Calculated properties

MgTaPt2, (110) film, about 12 Å thick, with In for the outermost Mg by LDA (remark: doubtful) -> average DOS within approximately ±0.2 eV of the Fermi level 0.492 states/eV per atom
monoclinic Sb₂SeTe₂ (No. 12), 2D slab, 2-layer by LAK -> VBM depth below vacuum 4.8 eV
trigonal Ag₂Mg₃Rh (No. 164), (101̄0)-oriented surface, d_slab = 7.8 Å by r2SCAN -> WF 3.8 eV
hexagonal Al₆Sc₂Zr (No. 191), neutral Zr vacancy defect, 54-atom supercell by r2SCAN -> average outward relaxation of the first-neighbor shell around the defect -0.087 angstrom, maximum host-atom displacement Δr_max 0.137 angstrom
ZrRh6Ge4 (P-6m2), neutral C interstitial, 33-atom cell by r2SCAN -> maximum host-atom displacement Δr_max 0.293 angstrom
rhombohedral Mg₂Se₄TeZn₃ (No. 160), (112̄0)-oriented surface, d_slab = 6.2 Å by HSE06 -> calculated direct band gap 3.049 eV
Rh3CoAl4 (P4/mmm) by LDA (VWN) -> average DOS within approximately ±0.4 eV of the Fermi level 0.346 states/eV per atom, maximum site-projected spin moment 0.001 Bohr magnetons
LiFePb2O6, (010) film, about 8 Å thick (on the ordered crystal's own axes), with Sn for the outermost Pb by PBEsol -> maximum site-projected spin moment 3.692 Bohr magnetons
scheelite-type O₄SiZr, Ir at the Si position, 12.5% Ir substitution by N12 -> M_tot per cell 0.999 Bohr magnetons, maximum site-projected spin moment 0.589 Bohr magnetons
Sr2Zn3O5 (Immm), (010) surface, 6.3 Å film by r2SCAN -> calculated direct band gap 1.735 eV
trigonal PdS (No. 164), neutral O interstitial, +2% biaxial (0001) strain, 36-atom supercell, Pd-rich conditions by PBEsol -> E_form -0.3 eV
monoclinic Cr₈TaZr₃ (No. 8), Mo at the Zr position (next to 12 Cr, 3 Ta and 1 Zr), 1 of 9 replaced by r2SCAN -> average DOS within approximately ±0.4 eV of the Fermi level 0.700 states/eV per atom
hexagonal Co₃GaGe₂ (No. 191), neutral Ge vacancy defect, 36-atom supercell, referenced to the pure elements by PBEsol -> E_form 3.2 eV
orthorhombic SnTe₄Zr (No. 74), (110)-oriented surface, d_slab = 5.6 Å by r2SCAN (remark: doubtful) -> average DOS within approximately ±0.2 eV of the Fermi level 0.319 states/eV per atom
monoclinic GeO₄Ti (No. 12), (110)-oriented surface, d_slab = 3.5 Å by PBEsol -> VBM depth below vacuum 7.8 eV
monoclinic As₂CaO₈Sn (No. 12), neutral Ca vacancy defect, 48-atom supercell by HSE06 -> average outward relaxation of the first-neighbor shell around the defect 0.142 angstrom, maximum host-atom displacement Δr_max 0.250 angstrom
Pd3Te2 (R32), (0001) surface, 5.3 Å film by r2SCAN+rVV10 -> surface energy 1.2 J/m2
FeTaZr₂, (110) slab, thickness: approx. 9 Å by BLYP (remark: doubtful) -> magnetic moment per atom 0.1 μB/atom
monoclinic Sc₅SnTe₅ (No. 12), (100)-oriented surface, d_slab = 18.4 Å by r2SCAN+SOC -> calculated bandgap 0.0 eV
monoclinic ordered GaP₀.₈Sb₀.₂ (No. 8), (010)-oriented surface, d_slab = 7.9 Å by mBEEF (remark: doubtful: it includes the strain energy of another functional's geometry) -> surface energy 0.7 J/m2
tetragonal ordered Sc₂Te₀.₇₅S₀.₂₅ (No. 107) by PET-MAD-S 1.6 (machine-learned potential) (remark: doubtful: the cell and its end members may not have kept one structure) -> ΔE_mix vs. P4/nmm Sc₂S and P4/nmm Sc₂Te 38.89 meV per atom
CrIr4 (I4/m), (001) surface, 5.7 Å film by r2SCAN+rVV10 -> average DOS within approximately ±0.2 eV of the Fermi level 0.999 states/eV per atom, spin polarisation in the vicinity of the Fermi level 15.58 %, maximum site-projected spin moment 3.433 Bohr magnetons
rhombohedral Au₃Cu (No. 166), (112̄0)-oriented surface, d_slab = 5.7 Å by LDA (remark: doubtful: it includes the strain energy of another functional's geometry) -> surface energy 1.9 J/m2
L12 Pt3Ag (Pm-3m), Sc substituting for Ag, 1 in 8 by r2SCAN+SOC -> average DOS within approximately ±0.4 eV of the Fermi level 0.831 states/eV per atom